{"compound": "orthorhombic In4Te3(010)/orthorhombic YF3(010)", "method": "r2SCAN+rVV10", "work of separation (WoS) [J m-2]": 0.20, "minimum interfacial distance [Å]": 2.66, "interface dipole [eV]": 0.07}
{"compound": "P4/mmm TiAlN2(001) [rock salt (100)] on Pnma SrZrO3(010)", "method": "r2SCAN+rVV10", "remark": "this method failed a lab check: work of separation", "work of separation (WoS) [J m-2]": 2.84}